Calculated properties

Q: What does ωB97M-V//ωB97X-D3(BJ) give for the reactant complex of the gas-phase abstraction Ru(CH3)Cp(CO)2 + CH3 → Ru(CH2)Cp(CO)2 + CH4 (doublet spin state) (remark: not checked against measurements)?
A: The enthalpy at 298 K with respect to the infinitely separated reactants is -1.1 kJ/mol.

Task: estimate the PBE0-D3(BJ)//ωB97X-D3(BJ) result for an intermediate of the gas-phase ligand exchange TaH3Cp2 + AlCl3 → TaH3CpCl + AlCpCl2 (on the singlet surface, new bonds made with the old ones still present) (remark: not checked against measurements).
Answer: enthalpy at 298 K with respect to the infinitely separated reactants 51.0 kJ/mol

Q: What does PW6B95-D3(BJ)//ωB97X-D3(BJ) give for the prereactive complex in the gas-phase abstraction reaction of TaF5 with GeH3 forming TaF4 and GeH3F (doublet spin state) (remark: not checked against measurements; strong spin-orbit coupling is left out)?
A: The enthalpy at 298 K with respect to the infinitely separated reactants is -22.5 kJ/mol.

Q: What does PW6B95-D3(BJ)//ωB97X-D3(BJ) give for the reactant complex of the gas-phase insertion NbH3Cp2 + SiF2 → NbH2(SiHF2)Cp2 (singlet spin state) (remark: not checked against measurements)?
A: The enthalpy at 298 K with respect to the infinitely separated reactants is -64.0 kJ/mol.

Q: What does ωB97M-V//ωB97X-D3(BJ) give for the reactant complex of the gas-phase protolysis CoCl2 + CH3CH(CH3)OH → Co(CH3CH(CH3)O)Cl + HCl (quartet) (remark: not checked against measurements)?
A: The enthalpy at 298 K with respect to the infinitely separated reactants is -98.2 kJ/mol.

Q: What does ωB97M-V//ωB97X-D3(BJ) give for the AlH(CH3)2···CH3CH2OH precursor complex on the gas-phase protolysis pathway to AlH(CH3CH2O)(CH3) + CH4 (singlet spin state) (remark: not checked against measurements)?
A: The enthalpy at 298 K with respect to the infinitely separated reactants is -86.5 kJ/mol.

Task: estimate the r2SCAN-D4//ωB97X-D3(BJ) (ωB97X-V for some structures) result for a reaction intermediate of MoHCl4 + BH3 → MoH2Cl3 + BH2Cl (ligand exchange, gas phase) (doublet, with both the old and the new bonds, off the path) (remark: not checked against measurements).
Answer: enthalpy at 298 K with respect to the infinitely separated reactants -93.3 kJ/mol

Q: What does ωB97M-V//ωB97X-D3(BJ) give for the reactant complex of the gas-phase ligand exchange SiH2Br2 + AlH3 → SiH3Br + AlH2Br (singlet) (remark: not checked against measurements)?
A: The enthalpy at 298 K with respect to the infinitely separated reactants is -33.4 kJ/mol.

Q: What does ωB97M-V//ωB97X-D3(BJ) give for an intermediate of the gas-phase ligand exchange MoO2(acac)2 + BH3 → MoH(O)2(acac) + BH2OC(CH3)(CHC(CH3)(O)) (singlet, with both the old and the new bonds; acac: acetylacetonate) (remark: not checked against measurements)?
A: The enthalpy at 298 K with respect to the infinitely separated reactants is -38.2 kJ/mol.

Task: estimate the r2SCAN-D4//ωB97X-D3(BJ) result for the reactant complex of the gas-phase protolysis MoHCp2I + HI → MoCp2I2 + H2 (singlet spin state) (remark: not checked against measurements).
Answer: enthalpy at 298 K with respect to the infinitely separated reactants -23.3 kJ/mol

Task: estimate the r2SCAN-D4//ωB97X-D3(BJ) result for the TaF4I···HI precursor complex on the gas-phase protolysis pathway to TaF3I2 + HF (singlet spin state) (remark: not checked against measurements).
Answer: enthalpy at 298 K with respect to the infinitely separated reactants -20.1 kJ/mol

Q: What does PBE0-D3(BJ)//ωB97X-D3(BJ) give for the reactant complex of the gas-phase oxidative addition Ru(Me-amd)2(CO) + CH4 → RuH(Me-amd)2(CH3)(CO) (singlet; Me-amd: N,N'-dimethylacetamidinate) (remark: not checked against measurements)?
A: The enthalpy at 298 K with respect to the infinitely separated reactants is -20.1 kJ/mol.

Task: estimate the PBE0-D3(BJ)//ωB97X-D3(BJ) result for the product complex of the gas-phase protolysis RhF6 + HN(CH3)2 → Rh(N(CH3)2)F5 + HF (quartet spin state) (remark: not checked against measurements).
Answer: enthalpy at 298 K with respect to the infinitely separated reactants -285.5 kJ/mol

Q: What does r2SCAN-D4//ωB97X-D3(BJ) give for an intermediate of the gas-phase ligand exchange Ni(Me-amd)2 + BH3 → NiH(Me-amd) + BH2N(C(CH3)(NCH3))(CH3) (singlet, with both the old and the new bonds; Me-amd: N,N'-dimethylacetamidinate) (remark: not checked against measurements; spin-contaminated)?
A: The enthalpy at 298 K with respect to the infinitely separated reactants is -234.8 kJ/mol.

Q: What does PBE0-D3(BJ)//ωB97X-D3(BJ) give for the reactant complex of the gas-phase abstraction Cu(iPr-amd) + Cl → Cu(CH3CH(CH3)NC(CH2)NCH(CH3)CH3) + HCl (doublet; iPr-amd: N,N'-diisopropylacetamidinate) (remark: not checked against measurements)?
A: The enthalpy at 298 K with respect to the infinitely separated reactants is -341.8 kJ/mol.

Q: What does r2SCAN-D4//ωB97X-D3(BJ) give for a reaction intermediate (HfF4 + SiF2 → Hf(SiF3)F3, insertion, gas phase) (on the singlet surface, new bonds made with the old ones still present) (remark: not checked against measurements)?
A: The enthalpy at 298 K with respect to the infinitely separated reactants is -87.9 kJ/mol.

Q: What does PBE0-D3(BJ)//ωB97X-D3(BJ) give for the product complex of the gas-phase protolysis Ru(acac)3 + HI → Ru(acac)2I + Hacac (doublet; Hacac: acetylacetone (enol), acac: acetylacetonate) (remark: not checked against measurements)?
A: The enthalpy at 298 K with respect to the infinitely separated reactants is -61.8 kJ/mol.

Task: estimate the PW6B95-D3(BJ)//ωB97X-D3(BJ) result for the RuOF4···HCOOH precursor complex on the gas-phase protolysis pathway to RuO(HCOO)F3 + HF (singlet spin state) (remark: not checked against measurements).
Answer: enthalpy at 298 K with respect to the infinitely separated reactants -54.7 kJ/mol

Task: estimate the r2SCAN-D4//ωB97X-D3(BJ) result for the prereactive complex in the gas-phase abstraction reaction of WOF4 with SiH3 forming WOF3 and SiH3F (doublet spin state) (remark: not checked against measurements; strong spin-orbit coupling is left out).
Answer: enthalpy at 298 K with respect to the infinitely separated reactants -22.8 kJ/mol

Task: estimate the ωB97M-V//ωB97X-D3(BJ) result for an intermediate of the gas-phase ligand exchange Sc(Me-amd)Cp2 + AlH3 → ScH(Me-amd)Cp + AlH2Cp (singlet, with both the old and the new bonds; Me-amd: N,N'-dimethylacetamidinate) (remark: not checked against measurements).
Answer: enthalpy at 298 K with respect to the infinitely separated reactants -47.0 kJ/mol

Task: estimate the r2SCAN-D4//ωB97X-D3(BJ) result for the reactant complex of the gas-phase protolysis Mo(NH2)2F4 + NH3 → Mo(NH2)3F3 + HF (singlet) (remark: not checked against measurements).
Answer: enthalpy at 298 K with respect to the infinitely separated reactants -60.9 kJ/mol

Q: What does PBE0-D3(BJ)//ωB97X-D3(BJ) give for the In(CH3)(NH2)2···NH3 precursor complex on the gas-phase protolysis pathway to In(NH2)3 + CH4 (singlet spin state) (remark: not checked against measurements)?
A: The enthalpy at 298 K with respect to the infinitely separated reactants is -63.9 kJ/mol.

Q: What does PW6B95-D3(BJ)//ωB97X-D3(BJ) give for the product complex of the gas-phase ligand exchange WOCl4 + Ga(CH3)3 → WO(CH3)Cl3 + Ga(CH3)2Cl (singlet) (remark: not checked against measurements)?
A: The enthalpy at 298 K with respect to the infinitely separated reactants is -111.6 kJ/mol.

Task: estimate the r2SCAN-D4//ωB97X-D3(BJ) result for the reactant complex of the gas-phase silylation MoBr4 + Si2Cl6 → Mo(SiCl3)Br3 + SiBrCl3 (triplet) (remark: not checked against measurements).
Answer: enthalpy at 298 K with respect to the infinitely separated reactants -9.2 kJ/mol